Relaxed structures from a DFT study of interstitial Li at the As core of the perfect 60° dislocation in GaAs (F-43m)

They can include metastable forms and reference structures, such as a clean host or a free molecule. Learned potentials proposed many of the starting structures, and made any amorphous part.

The defect in the dipole's cell (As288Ga288Li, charge +3), relaxed in r2SCAN:
577
Lattice="18.9511 -19.7375 -0.8986 22.6495 19.7375 0.508 0 0 16.0337" pbc="T T T"
As 24.82 -0.429 -0.213
As 23.016 -3.702 0.021
Ga 11.609 -3.236 0.03
Ga 18.359 -2.874 0.004
Ga 25.324 -2.864 0.025
Ga 23.182 -6.165 0.147
As 16.114 -3.744 0.088
As 20.64 -16.851 0.207
Ga 23.008 -16.006 0.21
As 23.181 -13.544 0.238
As 25.602 -10.26 0.239
Ga 20.925 -9.447 0.222
As 20.874 -6.985 0.163
As 27.956 -6.91 0.216
Ga 16.275 -6.201 0.215
As 30.338 -3.429 0.195
Ga 16.123 -16.044 0.261
As 16.278 -13.591 0.318
Ga 18.576 -12.74 0.261
Ga 25.539 -12.746 0.265
As 18.623 -10.282 0.26
Ga 27.947 -9.424 0.286
Ga 30.3 -5.983 0.281
Ga 14.078 -9.525 0.375
As 14.031 -7.099 0.371
As 11.786 -10.302 0.498
Ga 32.881 -2.736 0.495
Ga 9.468 -6.386 0.581
As 7.156 -7.048 0.698
As 9.432 -3.968 0.681
As 40.435 -0.435 0.659
As 33.507 -0.317 0.734
Ga 35.918 0.443 0.689
As 36.462 2.865 0.831
Ga 5.169 -2.852 0.859
Ga 1.199 0.451 1.047
Ga 32.138 3.963 1.002
Ga 34.443 7.026 0.951
As 5.753 -0.425 1.052
Ga 8.16 0.423 1.121
As 29.902 3.107 1.141
As 32.13 6.352 1.053
Ga 29.814 10.271 1.147
As 8.824 2.805 1.152
Ga 27.565 7.072 1.235
As 27.522 9.495 1.248
Ga 11.35 3.532 1.349
As 11.313 6.051 1.289
As 13.659 9.465 1.29
Ga 22.978 10.284 1.349
Ga 25.33 13.59 1.33
Ga 25.451 3.746 1.418
As 18.412 6.167 1.425
As 25.316 6.19 1.355
Ga 13.663 6.955 1.354
Ga 20.723 6.992 1.412
As 20.673 9.451 1.38
Ga 16.009 10.286 1.359
As 23.029 12.742 1.374
As 16.067 12.769 1.359
Ga 18.429 13.563 1.397
As 25.505 16.048 1.409
As 16.262 2.871 1.503
As 23.214 2.866 1.517
Ga 18.581 3.708 1.515
As 18.626 16.025 1.455
Ga 20.999 16.866 1.461
As 14.372 -0.484 1.632
Ga 16.677 0.436 1.681
Ga 23.625 0.43 1.75
As 21.364 -0.431 1.774
As 28.269 -0.356 1.785
As 19.522 -3.709 2.03
Ga 14.923 -2.926 2.048
Ga 21.802 -2.873 1.996
Li 11.737 -1.258 1.964
As 26.603 -3.651 2.073
Ga 28.95 -2.766 2.129
Ga 30.269 0.901 2.065
Ga 19.531 -16.016 2.219
Ga 22.031 -12.723 2.243
As 22.09 -10.259 2.229
Ga 24.419 -9.443 2.233
As 17.423 -7.008 2.22
As 24.387 -6.969 2.168
Ga 19.703 -6.167 2.158
Ga 26.715 -6.129 2.196
As 12.698 -3.801 2.222
As 17.203 -16.886 2.252
As 19.707 -13.558 2.258
Ga 15.183 -12.749 2.336
As 29.115 -10.297 2.313
Ga 17.484 -9.461 2.267
As 31.477 -6.876 2.317
Ga 12.834 -6.271 2.339
As 15.208 -10.314 2.362
Ga 10.634 -9.529 2.516
Ga 33.857 -6.115 2.459
As 34.019 -3.633 2.506
As 10.591 -7.116 2.571
Ga 36.456 -2.86 2.567
Ga 6.075 -6.212 2.735
As 36.978 -0.431 2.682
Ga 39.359 0.419 2.672
As 6.172 -3.771 2.828
Ga 8.467 -3.085 2.782
Ga 32.573 0.728 2.781
Ga 35.463 3.783 2.855
As 35.54 6.206 2.934
As 2.3 -0.408 3.034
As 33.172 3.084 2.975
As 9.092 -0.715 3.092
Ga 4.677 0.453 3.067
As 5.202 2.881 3.106
Ga 30.996 7.111 3.078
As 30.961 9.517 3.131
Ga 7.633 3.653 3.163
Ga 28.763 3.902 3.163
As 7.753 6.134 3.177
As 28.718 6.311 3.222
Ga 10.126 6.924 3.271
As 24.116 9.46 3.345
Ga 12.488 10.336 3.275
Ga 26.396 10.305 3.269
As 26.429 12.745 3.314
As 12.685 2.785 3.39
As 26.599 2.916 3.428
As 14.89 6.16 3.382
As 21.887 6.167 3.421
Ga 17.224 6.992 3.416
Ga 24.167 7.011 3.363
As 17.186 9.461 3.372
Ga 19.518 10.275 3.385
As 19.577 12.738 3.398
Ga 21.905 13.569 3.389
Ga 24.436 16.896 3.43
As 19.77 2.871 3.545
Ga 15.022 3.692 3.474
Ga 22.05 3.713 3.506
As 22.105 16.027 3.452
Ga 13.24 0.378 3.634
As 17.868 -0.428 3.736
Ga 20.149 0.426 3.727
Ga 27.043 0.502 3.737
As 24.819 -0.427 3.796
As 23.014 -3.699 4.029
Ga 18.327 -2.867 3.998
Ga 25.323 -2.862 4.033
As 16.079 -3.736 4.076
As 20.646 -16.853 4.212
Ga 23.016 -16.013 4.216
As 23.185 -13.549 4.246
As 25.604 -10.265 4.249
Ga 20.925 -9.445 4.229
As 20.873 -6.983 4.17
As 27.957 -6.911 4.226
Ga 16.26 -6.189 4.212
Ga 23.181 -6.163 4.154
As 30.338 -3.43 4.204
Ga 16.123 -16.045 4.267
As 16.28 -13.592 4.322
Ga 25.543 -12.752 4.276
Ga 18.576 -12.737 4.267
As 18.623 -10.279 4.266
Ga 27.948 -9.425 4.297
As 13.997 -7.039 4.334
Ga 30.3 -5.983 4.29
Ga 14.06 -9.479 4.354
Ga 11.645 -3.062 4.369
As 11.192 -0.657 4.439
As 11.78 -10.285 4.499
Ga 32.88 -2.736 4.503
Ga 9.461 -6.375 4.616
As 7.155 -7.05 4.718
As 9.468 -3.982 4.741
As 40.446 -0.436 4.663
As 33.505 -0.317 4.741
Ga 35.915 0.443 4.695
As 36.462 2.865 4.838
Ga 5.181 -2.854 4.868
Ga 1.217 0.448 5.045
Ga 32.14 3.968 5.01
Ga 34.443 7.04 4.954
As 5.75 -0.436 5.071
Ga 8.161 0.373 5.11
As 29.904 3.11 5.149
As 32.131 6.359 5.059
As 8.83 2.773 5.165
Ga 27.564 7.073 5.244
Ga 29.812 10.274 5.16
Ga 11.352 3.506 5.344
As 11.314 6.036 5.295
As 13.659 9.463 5.3
As 27.522 9.495 5.258
Ga 25.335 13.591 5.337
Ga 25.449 3.745 5.426
As 18.413 6.169 5.434
As 25.315 6.19 5.363
Ga 13.657 6.951 5.364
Ga 20.723 6.994 5.421
As 20.675 9.453 5.388
Ga 16.008 10.285 5.368
Ga 22.98 10.286 5.357
As 23.033 12.743 5.382
As 16.067 12.769 5.367
Ga 18.429 13.563 5.405
As 25.516 16.046 5.413
As 16.264 2.864 5.512
As 23.211 2.866 5.525
Ga 18.573 3.711 5.526
As 18.628 16.025 5.463
Ga 21.003 16.866 5.466
As 14.458 -0.507 5.68
Ga 16.699 0.426 5.718
As 21.345 -0.43 5.774
As 28.272 -0.354 5.792
Ga 23.612 0.428 5.753
As 19.507 -3.705 6.024
Ga 21.789 -2.87 5.997
As 26.603 -3.649 6.08
Ga 14.945 -2.928 6.08
Ga 28.951 -2.765 6.137
Ga 30.271 0.904 6.074
Ga 19.53 -16.015 6.221
Ga 22.031 -12.722 6.247
As 22.09 -10.258 6.234
Ga 24.418 -9.441 6.239
As 17.412 -7.003 6.218
As 24.387 -6.967 6.174
Ga 19.694 -6.163 6.159
Ga 26.715 -6.127 6.204
As 17.203 -16.889 6.255
As 19.707 -13.557 6.262
Ga 15.18 -12.738 6.329
As 15.199 -10.3 6.34
As 29.115 -10.306 6.322
Ga 17.479 -9.456 6.27
As 31.476 -6.879 6.325
As 12.772 -3.882 6.332
Ga 12.868 -6.302 6.375
Ga 10.634 -9.533 6.53
Ga 33.856 -6.117 6.467
As 34.017 -3.634 6.513
As 10.608 -7.128 6.585
Ga 36.453 -2.861 6.571
Ga 6.068 -6.212 6.75
As 36.975 -0.432 6.685
Ga 39.355 0.418 6.67
As 6.159 -3.775 6.849
Ga 8.453 -3.083 6.801
Ga 32.575 0.729 6.788
Ga 35.463 3.786 6.86
As 35.539 6.21 6.936
As 2.292 -0.41 7.046
As 33.173 3.085 6.981
Ga 4.669 0.447 7.071
As 5.2 2.874 7.117
Ga 30.995 7.108 7.087
As 30.962 9.512 7.141
As 9.068 -0.723 7.157
Ga 7.635 3.632 7.164
Ga 28.762 3.901 7.171
As 7.755 6.12 7.187
As 28.718 6.309 7.23
Ga 10.129 6.909 7.276
Ga 12.486 10.332 7.283
Ga 26.394 10.303 7.279
As 26.424 12.742 7.326
As 12.669 2.735 7.38
As 26.598 2.915 7.435
As 14.882 6.141 7.388
As 21.886 6.166 7.429
Ga 17.215 6.982 7.424
Ga 24.166 7.01 7.372
As 17.183 9.454 7.38
As 24.114 9.458 7.353
Ga 19.514 10.271 7.392
As 19.576 12.735 7.405
Ga 21.905 13.567 7.396
Ga 24.44 16.894 7.434
Ga 14.999 3.666 7.473
Ga 22.048 3.713 7.515
As 22.106 16.025 7.459
Ga 13.149 0.289 7.567
As 19.769 2.869 7.553
Ga 20.161 0.426 7.749
Ga 27.041 0.5 7.741
As 17.89 -0.433 7.764
As 24.816 -0.427 7.798
As 23.01 -3.7 8.029
Ga 18.345 -2.87 8.015
Ga 25.319 -2.863 8.037
As 16.105 -3.742 8.101
As 20.638 -16.851 8.217
Ga 23.006 -16.005 8.217
Ga 20.923 -9.445 8.233
As 20.869 -6.983 8.171
As 27.956 -6.911 8.233
Ga 16.269 -6.195 8.228
Ga 23.177 -6.163 8.159
As 30.337 -3.429 8.212
Ga 16.123 -16.044 8.269
As 16.278 -13.591 8.317
As 23.18 -13.544 8.251
Ga 18.575 -12.738 8.271
Ga 25.539 -12.749 8.276
As 18.621 -10.28 8.268
As 25.602 -10.263 8.254
Ga 27.947 -9.426 8.302
As 14.029 -7.103 8.344
Ga 30.3 -5.983 8.298
Ga 11.648 -3.066 8.348
Ga 14.076 -9.525 8.365
As 11.784 -10.301 8.507
Ga 32.881 -2.735 8.511
As 11.161 -0.698 8.465
Ga 9.465 -6.391 8.62
As 7.156 -7.06 8.726
As 9.474 -4.002 8.744
As 40.425 -0.436 8.666
As 33.508 -0.317 8.748
Ga 35.919 0.443 8.702
As 36.462 2.866 8.843
Ga 5.162 -2.857 8.878
Ga 1.185 0.452 9.041
Ga 32.139 3.962 9.017
Ga 34.442 7.029 8.963
As 5.708 -0.439 9.099
Ga 8.122 0.351 9.13
As 32.13 6.351 9.066
As 8.812 2.752 9.184
As 29.903 3.104 9.155
Ga 29.81 10.266 9.168
Ga 11.334 3.469 9.326
As 11.312 6.012 9.303
Ga 27.563 7.069 9.252
As 13.656 9.454 9.308
As 27.519 9.49 9.266
Ga 25.326 13.586 9.346
Ga 25.449 3.744 9.434
As 18.407 6.16 9.44
As 25.314 6.188 9.371
Ga 13.651 6.939 9.366
Ga 20.717 6.989 9.428
As 20.67 9.447 9.396
Ga 16.004 10.28 9.375
Ga 22.975 10.281 9.365
As 23.026 12.738 9.391
As 16.064 12.765 9.375
Ga 18.425 13.56 9.411
As 25.501 16.04 9.426
As 16.253 2.847 9.515
As 23.213 2.865 9.533
Ga 18.565 3.7 9.532
As 18.621 16.023 9.468
Ga 20.993 16.865 9.469
As 14.421 -0.528 9.69
Ga 16.677 0.404 9.728
As 21.364 -0.433 9.785
As 28.268 -0.356 9.798
Ga 23.625 0.429 9.763
As 19.526 -3.71 10.036
Ga 21.804 -2.873 10.008
As 26.6 -3.65 10.086
Ga 14.954 -2.93 10.098
Ga 28.948 -2.766 10.144
Ga 30.27 0.897 10.079
Ga 19.528 -16.016 10.23
As 22.086 -10.258 10.242
Ga 24.415 -9.441 10.245
As 17.426 -7.013 10.228
As 24.383 -6.967 10.181
Ga 19.704 -6.168 10.17
Ga 26.712 -6.128 10.211
As 17.199 -16.883 10.265
As 19.704 -13.557 10.271
Ga 15.187 -12.763 10.339
Ga 22.028 -12.722 10.255
As 15.214 -10.334 10.349
As 29.114 -10.306 10.327
Ga 17.485 -9.466 10.279
As 31.476 -6.88 10.333
As 12.801 -3.96 10.269
Ga 12.883 -6.37 10.362
Ga 10.634 -9.555 10.537
Ga 33.856 -6.117 10.474
As 34.017 -3.634 10.522
As 10.609 -7.153 10.59
Ga 36.455 -2.86 10.581
As 36.976 -0.431 10.696
Ga 39.357 0.421 10.684
Ga 6.064 -6.225 10.752
Ga 8.452 -3.127 10.794
Ga 32.574 0.726 10.796
As 6.15 -3.786 10.855
Ga 35.463 3.779 10.869
As 35.54 6.201 10.945
As 2.238 -0.408 11.044
As 33.172 3.081 10.99
Ga 4.584 0.468 11.053
As 5.182 2.882 11.118
Ga 30.993 7.097 11.094
As 30.959 9.5 11.147
As 9.006 -0.753 11.221
Ga 7.618 3.649 11.16
Ga 28.762 3.895 11.178
As 7.746 6.131 11.19
As 28.716 6.302 11.238
Ga 10.123 6.91 11.271
Ga 12.485 10.331 11.288
Ga 26.391 10.298 11.286
As 26.418 12.737 11.333
As 12.658 2.737 11.406
As 26.597 2.912 11.444
As 14.878 6.136 11.396
As 21.884 6.164 11.436
Ga 17.214 6.977 11.431
Ga 24.165 7.007 11.379
As 17.179 9.45 11.388
As 24.11 9.455 11.361
Ga 19.511 10.267 11.4
As 19.568 12.731 11.413
Ga 21.895 13.564 11.403
Ga 24.41 16.892 11.435
Ga 15.008 3.662 11.481
Ga 22.049 3.711 11.522
As 22.086 16.022 11.465
As 19.771 2.866 11.558
Ga 13.298 0.355 11.658
As 17.909 -0.439 11.76
As 24.82 -0.429 11.811
Ga 20.176 0.425 11.752
Ga 27.043 0.498 11.752
As 23.015 -3.701 12.044
Ga 18.364 -2.874 12.022
Ga 25.323 -2.864 12.049
As 16.127 -3.757 12.098
As 20.637 -16.851 12.23
Ga 23.004 -16.006 12.228
Ga 20.923 -9.446 12.245
As 20.872 -6.985 12.185
As 27.955 -6.911 12.24
Ga 16.281 -6.212 12.235
Ga 23.18 -6.165 12.171
As 30.337 -3.43 12.219
Ga 16.123 -16.044 12.285
As 16.277 -13.591 12.339
As 23.179 -13.544 12.261
Ga 18.574 -12.74 12.284
Ga 25.537 -12.745 12.285
As 18.621 -10.282 12.283
As 25.6 -10.26 12.262
Ga 27.946 -9.426 12.308
As 14.05 -7.147 12.336
Ga 30.299 -5.983 12.305
Ga 11.688 -3.329 12.302
As 11.275 -0.926 12.32
Ga 14.087 -9.561 12.368
As 11.787 -10.31 12.517
Ga 32.881 -2.736 12.519
Ga 9.456 -6.438 12.625
As 7.143 -7.08 12.73
As 9.45 -4.048 12.749
As 40.429 -0.434 12.684
Ga 35.918 0.443 12.713
As 33.507 -0.317 12.758
Ga 5.128 -2.856 12.861
As 36.462 2.865 12.855
Ga 32.138 3.959 13.026
Ga 34.442 7.02 12.973
As 5.617 -0.42 13.057
Ga 7.971 0.391 13.096
Ga 1.192 0.452 13.069
As 32.129 6.347 13.076
As 8.779 2.758 13.177
As 29.903 3.102 13.165
Ga 29.804 10.247 13.173
Ga 11.315 3.496 13.338
As 11.303 6.027 13.307
Ga 27.56 7.061 13.26
As 13.655 9.456 13.315
As 27.513 9.481 13.273
Ga 25.319 13.585 13.349
Ga 25.448 3.741 13.442
As 18.411 6.164 13.449
As 25.311 6.183 13.379
Ga 13.653 6.942 13.373
Ga 20.721 6.99 13.436
As 20.669 9.448 13.404
Ga 16.005 10.28 13.383
Ga 22.974 10.281 13.373
As 23.02 12.737 13.397
As 16.064 12.765 13.384
Ga 18.426 13.56 13.422
As 25.476 16.042 13.423
As 16.266 2.852 13.525
As 23.211 2.862 13.541
Ga 18.577 3.706 13.539
As 18.623 16.023 13.48
Ga 20.995 16.866 13.484
As 14.497 -0.515 13.716
Ga 16.747 0.42 13.731
As 21.361 -0.434 13.799
As 28.27 -0.357 13.809
Ga 23.623 0.426 13.774
Ga 21.804 -2.874 14.021
As 19.525 -3.711 14.052
As 26.603 -3.651 14.097
Ga 14.995 -2.943 14.088
Ga 30.271 0.898 14.093
Ga 19.529 -16.015 14.243
As 17.423 -7.013 14.246
As 24.386 -6.968 14.192
Ga 19.703 -6.169 14.183
Ga 26.714 -6.129 14.22
As 12.886 -4.07 14.238
Ga 28.95 -2.767 14.153
As 17.201 -16.885 14.277
As 19.705 -13.558 14.282
Ga 22.029 -12.722 14.266
As 22.088 -10.259 14.253
As 29.114 -10.301 14.336
Ga 17.483 -9.466 14.293
Ga 24.417 -9.442 14.256
As 31.476 -6.878 14.341
Ga 15.184 -12.75 14.36
As 15.206 -10.316 14.383
Ga 12.917 -6.467 14.368
Ga 10.632 -9.566 14.547
Ga 33.856 -6.116 14.483
As 34.017 -3.634 14.531
As 10.615 -7.162 14.596
Ga 36.454 -2.86 14.592
As 36.975 -0.431 14.707
Ga 39.355 0.42 14.698
Ga 6.045 -6.244 14.751
As 6.083 -3.806 14.841
Ga 8.36 -3.142 14.757
Ga 32.575 0.727 14.806
As 11.188 -0.918 14.904
Ga 35.463 3.78 14.88
As 33.173 3.082 15
As 35.54 6.203 14.958
As 8.8 -0.723 15.086
As 2.271 -0.408 15.07
Ga 4.634 0.464 15.101
As 5.187 2.886 15.133
Ga 30.992 7.095 15.104
Ga 7.617 3.657 15.168
Ga 28.761 3.895 15.188
As 7.747 6.136 15.2
As 28.714 6.302 15.247
As 30.957 9.498 15.156
Ga 10.122 6.917 15.285
Ga 12.486 10.334 15.297
Ga 26.386 10.291 15.293
As 26.403 12.728 15.338
As 12.659 2.813 15.413
As 14.885 6.153 15.404
As 21.884 6.163 15.446
Ga 17.223 6.987 15.44
Ga 24.164 7.005 15.388
As 17.184 9.457 15.397
As 24.107 9.452 15.37
Ga 19.516 10.272 15.41
As 19.574 12.735 15.423
Ga 21.902 13.567 15.414
As 26.596 2.912 15.453
Ga 15.03 3.685 15.491
Ga 22.052 3.711 15.531
As 22.098 16.026 15.478
Ga 24.427 16.895 15.455
Ga 13.223 0.434 15.568
As 19.774 2.868 15.568
As 17.906 -0.436 15.782
Ga 20.176 0.427 15.769
Ga 27.043 0.498 15.761
